Calculated properties

low-density a-InGaZnO₄ model with ρ = 5.53 g·cm⁻³, In atom (with a share of the trapped electrons; neighbours O at 2.09, 2.23, 2.31 and 2.42 Å; nearest metal Zn at 2.79 Å; 1.69 Å from the defect) at an O vacancy holding one H (charge -1; as H on metal; the missing O was bonded to 2 In and 1 Zn; nearest metals Zn at 1.7 Å, In at 1.7 Å, In at 2.3 Å, Zn at 3.2 Å and In at 3.3 Å) by r2SCAN meta-GGA (remark: a learned potential made the glass; metals trap two of the electrons, and in HSE06 such forms are almost never as stable as charge +1) -> defect-induced increase in the s-electron population of the atom's sphere 0.16
In-Ga-Zn oxide (amorphous, 2:2:1 metal atomic ratio), In atom (with a share of the trapped electrons; neighbours O at 2.08, 2.28, 2.32 and 2.46 Å; nearest metal Zn at 2.61 Å; 3.8 Å from the defect) at interstitial H (charge -1; as a hydroxyl; nearest metals Zn at 2.4 Å, In at 2.7 Å, In at 2.8 Å, Ga at 2.9 Å and In at 3.1 Å) by r2SCAN meta-GGA (remark: a learned potential made the glass; metals trap two of the electrons, and in HSE06 such forms are almost never as stable as charge +1) -> defect-induced increase in the s-electron population of the atom's sphere 0.20
In-Ga-Zn oxide (amorphous, 2:1:1 metal atomic ratio), In atom (with a share of the trapped electrons; neighbours O at 2.12, 2.19, 2.26 and 2.32 Å; nearest metal Ga at 2.67 Å; 1.79 Å from the defect) at an O vacancy (charge 0; the missing O was bonded to 3 In and 1 Ga; nearest metals In at 1.8 Å, Ga at 1.9 Å, In at 2.6 Å, In at 3.4 Å and In at 3.6 Å) by r2SCAN meta-GGA (remark: a learned potential made the glass) -> defect-induced increase in the s-electron population of the atom's sphere 0.10
non-crystalline In-Ga oxide of metal composition In:Ga = 1:1, In atom (with a share of the trapped electrons; neighbours O at 2.08, 2.14, 2.19 and 2.21 Å; nearest metal In at 2.93 Å; 2.53 Å from the defect) at interstitial H (charge -1; as a hydroxyl; nearest metals Ga at 2.3 Å, In at 2.5 Å, In at 2.7 Å, In at 2.7 Å and In at 2.9 Å) by r2SCAN meta-GGA (remark: a learned potential made the glass; metals trap two of the electrons, and in HSE06 such forms are almost never as stable as charge +1) -> defect-induced increase in the s-electron population of the atom's sphere 0.05
In-Ga-Zn oxide (amorphous, 1:3:2 metal atomic ratio), Ga atom (with a share of the trapped electrons; neighbours O at 1.87, 1.90 and 1.91 Å; nearest metal Zn at 2.51 Å; 3.59 Å from the defect) at an O vacancy holding one H (charge -1; as H on metal; the missing O was bonded to 2 In, 1 Ga and 1 Zn; nearest metals In at 2.0 Å, In at 2.2 Å, Ga at 2.2 Å, Zn at 2.3 Å and Ga at 3.5 Å) by r2SCAN meta-GGA (remark: a learned potential made the glass; metals trap two of the electrons, and in HSE06 such forms are almost never as stable as charge +1) -> defect-induced increase in the s-electron population of the atom's sphere 0.08
In-Ga-Zn oxide (amorphous, 5:1:6 metal atomic ratio), In atom (with a share of the trapped electrons; neighbours O at 2.22, 2.27, 2.31 and 2.62 Å; nearest metal Zn at 2.91 Å; 2.6 Å from the defect) at an O vacancy holding one H (charge -1; as H on metal; the missing O was bonded to 4 In; nearest metals In at 1.7 Å, In at 2.2 Å, In at 2.3 Å, In at 2.6 Å and In at 3.7 Å) by r2SCAN meta-GGA (remark: a learned potential made the glass; it may ionize in a larger cell; metals trap two of the electrons, and in HSE06 such forms are almost never as stable as charge +1) -> defect-induced increase in the s-electron population of the atom's sphere 0.27
non-crystalline In-Zn oxide of metal composition In:Zn = 1:3, Zn atom (with a share of the trapped electrons; neighbours O at 1.94 and 2.10 Å; nearest metal Zn at 2.40 Å; 4.4 Å from the defect) at an O vacancy holding one H (charge -1; as H on metal; the missing O was bonded to 2 In and 2 Zn; nearest metals Zn at 1.8 Å, In at 2.0 Å, In at 2.3 Å, Zn at 2.4 Å and Zn at 3.3 Å) by r2SCAN meta-GGA (remark: a learned potential made the glass; it may ionize in a larger cell; metals trap two of the electrons, and in HSE06 such forms are almost never as stable as charge +1) -> defect-induced increase in the s-electron population of the atom's sphere 0.14
In-Ga-Zn oxide (amorphous, 4:1:1 metal atomic ratio), Ga atom (with a share of the trapped electrons; neighbours O at 1.81, 1.87 and 1.93 Å; nearest metal In at 2.90 Å; 1.49 Å from the defect) at an O vacancy (charge 0; the missing O was bonded to 3 In and 1 Ga; nearest metals Ga at 1.5 Å, In at 1.8 Å, In at 2.3 Å, In at 2.8 Å and In at 3.8 Å) by r2SCAN meta-GGA (remark: a learned potential made the glass) -> defect-induced increase in the s-electron population of the atom's sphere 0.05